First-principles data

1. fluorite-type iron disilicide, (111) biaxial strain, ε = +0.5%: MACE-MPA-0 (machine-learned potential) energy relative to the unstrained cell 0.414 meV/atom, mean in-plane stress, positive in tension 1.020 GPa
2. UReB3 (P63/mmc), +2.4% uniaxial strain along [11-20], other dimensions held: rMS-RPBEl density of states within about 0.2 eV of the Fermi level 0.737 states/eV per atom, energy relative to the unstrained cell 11.20 meV/atom, uniaxial stress, positive in tension 12.97 GPa